DFT results

HoAgTeS [P3m1] was studied in DD-r2SCANH (remark: 4f levels left out), where its calculated energy gap equals 2.3 eV.
K3NaSn3Se8 [No. 125] was studied in DFT-HSE06, where its calculated smallest direct gap equals 2.43 eV and its calculated band-gap energy (incl. SOC) equals 2.32 eV. In the lab, K3NaSn3Se8 (tetragonal) shows a band gap of 2.2 eV.
Within r2SCAN+rVV10, Sr2SiSe4 [No. 14] is found to have a bulk modulus K of 32 GPa.
A neutral vacant F site in orthorhombic YF3 was studied in DFT-r2SCAN, where its E_vac (most electronegative element) equals 6.82 eV and its ΔM_tot per vacancy equals 1 Bohr magnetons.
Sr5Cr5O14 [No. 166] was studied in DFT-r2SCAN, where its maximum on-site magnetic moment equals 2.25 Bohr magnetons, its μ_0M_s equals 0.00 T, its Fermi-level spin polarization magnitude equals 92 % and its energy change from FM to the most stable non-FM ordering equals -81 meV per magnetic atom.
A neutral vacant O site in double perovskite La2NiTiO6 was studied in r2SCAN+U, where its ΔM_tot per vacancy equals 0.00 Bohr magnetons.
An interstitial Be atom in Lu2Ru2O7 [No. 227] was studied in DFT-r2SCAN (remark: may include the filling of a band), where its binding energy of an extra beryllium atom to the host lattice equals 0.86 eV.
Within RPBE, Y4Ge3 [No. 220] (remark: −2.27 eV and −2.43 eV on other faces) is found to have an E_ads of OH (RPBE) of -2.12 eV.